DFT results

| Crystal | Space group | System | Method | Result |
|---|---|---|---|---|
| CuFeF6 | P2_1/c | - | DFT (r2SCAN) | average volume per atom 12 A^3/atom |
| IrVO4 | Cmcm | - | r2SCAN+U | theoretical lowest direct bandgap 0.89 eV |
| CaPt2B2 | Fddd | - | DFT-PBE | ΔEf -0.5 eV per atom |
| Mg2RhB2 | Immm | - | DFT (r2SCAN) | magnetic moment per atom 0.0 μB per atom |
| YbIn2S4 | Cccm | - | hybrid DFT (HSE06) | theoretical lowest direct bandgap 1.54 eV |
| NaLiMnO3 | C2/m | - | r2SCAN+U fit to orders, Monte Carlo | Curie point from a fit to magnetic orderings 15 K |
| indium antimonate | I4_1md | - | DFT (r2SCAN) | magnetic moment per atom 0.0 μB per atom |
| Sc6Ta3N7 | R-3m | - | DFT (r2SCAN) | magnetic moment per atom 0.0 μB per atom |
| LaIrIn2 | Cmcm | - | DFT-PBE | average volume per atom 24 A^3/atom |
| ScHfCu2 | Fm-3m | (3 3 1) facet | DFT (r2SCAN) | γ_surf 1.7 J/m^2 |
| YFe2Co3 | P6/mmm | - | DFT (r2SCAN) | max. atomic moment 2.82 Bohr magnetons; Js 1.32 T; unsigned degree of spin polarisation at EF 48 %; energy change from FM to the most stable non-FM ordering 134 meV per magnetic atom |
| K3AgAu2Bi2 | Pm | - | hybrid DFT (HSE06) | theoretical lowest direct bandgap 0.69 eV |
| Ba2BiI | R-3m | - | a learned potential, quasi-harmonic to first order, on a structure that the potential relaxed and DFT didn't | average linear thermal expansion coefficient at 300 K (machine-learning potential) 19.7 ppm/°C; average Grüneisen parameter at 300 K from a machine-learning potential 1.37; thermal pressure coefficient αK_T at 300 K (MLIP) 1.24 MPa/K; αa(300 K) from a machine-learned interatomic potential 15.1 ppm/°C; coefficient of thermal expansion in the b direction at 300 K calculated with a machine learning interatomic potential 15.1 ppm/°C; MLIP-predicted c-axis CTE at 300 K 28.8 ppm/°C |
| ZnAl3ZrN5 | R3m | - | hybrid DFT (HSE06) | theoretical lowest direct bandgap 3.94 eV; crystallographic density Dx 4.59 g/cm^3; ΔE vs. competing phases 24 meV/atom |
| NiPd2Te2 | P-4m2 | - | DFT (r2SCAN) | ΔEf -0.2 eV per atom |
| Rb3KNa2P2 | P-4m2 | - | DFT (r2SCAN) | electronic contribution to the dielectric constant from r2SCAN 5.71 |